Simulation summary

interstitial N2 molecule in 2:3:1 amorphous In-Ga-Zn oxide (ratio In:Ga:Zn), mean over sites beside voids
functional: HISS
remark: a learned potential made the glass; not checked against measurements; a lower hop is often missed; one hop doesn't show how mobile it is
lowest single-hop migration barrier of N2 in charge state 0: 2.17 eV

interstitial O in amorphous In-Ga-Zn oxide (In:Ga:Zn = 1:3:6), mean over sites
functional: HISS
remark: a learned potential made the glass; not checked against measurements; it may sooner change its charge at some sites; a lower hop is often missed
lowest single-hop barrier (charge -2, the spare oxide ion moves on): 0.85 eV

an O vacancy holding one H in amorphous In-La oxide (In:La = 5:1), mean over sites
functional: HISS
remark: a learned potential made the glass; not checked against measurements; in r2SCAN it would probably ionise first at some sites
lowest saddle-point energy relative to the metal-bound H state for a single hop to a hydroxyl, q = +1: 1.47 eV
lowest Em for one H jump from metal to metal, charge +1: 2.47 eV

interstitial N2 molecule in 1:1:4 amorphous In-Ga-Zn oxide (ratio In:Ga:Zn), mean over sites beside voids
functional: DD-PBE0
remark: a learned potential made the glass; not checked against measurements; a lower hop is often missed; one hop doesn't show how mobile it is
lowest single-hop migration barrier of N2 in charge state 0: 1.78 eV